First-principles data

MS2 predicts that the (11-20) surface of CaCd2As2 (P-3m1) (6.7 Å film) has a valence band maximum below the vacuum level of 4.49 eV. LDA+U predicts that Mn_Ag in silver antimonate (No. 227) (1 in every 8 substituted) (remark: doubtful: the moment doesn't fit the electron count, so bands are partly filled on this k-mesh) has a M_tot per cell of 5.049 μ_B and a maximum spin magnetic moment on a single atom of 4.780 μ_B. RPBE predicts that a neutral Te-on-Se antisite in a sheet of HfSeTe (36-atom cell, from the pure elements) (remark: doubtful: it includes the strain energy of another functional's geometry) has a formation energy E_f of 0.87 eV. DFT-PBE predicts that zinc-blende Si0.5Ge0.5 has an atomic volume of 22.1 Å³/atom. DFT-PBE gives monoclinic hafnium dioxide(001) surface (No. 14) (t_film = 7.9 Å) a surface energy γ of 1.27 J m⁻². DFT-PBE gives Cs2LiCl3 (No. 11) a lattice constant a of 4.289 Å, a lattice parameter b of 7.877 Å and a lattice constant c of 11.90 Å. DFT-PBEsol gives SnGe2SeTe2 (No. 8) (remark: without LO-TO splitting) a highest-frequency Γ mode without LO–TO splitting of 170 cm-1. DFT-PBEsol predicts that the (100) surface of LaIrSi3 (I4mm) (4.3 Å film) has a DOS within ~0.2 eV of E_F of 0.663 states/eV per atom. DFT-PBE gives In6SbP3As2 (P3m1) (remark: doubtful: the cell and its end members may not have kept one structure) an energy of mixing ΔE_mix (reference states: In3P2As and In3Sb2As, both in space group P3m1) of 17.94 meV atom⁻¹. PET-OMat-S (machine-learned potential) predicts that V_Al^{0} (site 3 of 5) in GaAl5P6 (No. 156) (36-site supercell, all Δμ = 0 relative to the elemental phases) has a formation energy E_f of 4.92 eV. PET-OMAD-S (machine-learned potential) predicts that Ir3Pt (No. 221) has a ΔE_mix vs. Fm-3m Pt and Fm-3m Ir of 74.50 meV atom⁻¹. DFT-PBEsol gives V_O^{0} (site 4 of 4) in ordered Mg0.25Zn0.75O (No. 6) (32-site supercell, all Δμ = 0 relative to the elemental phases) a formation energy E_f of 4.25 eV.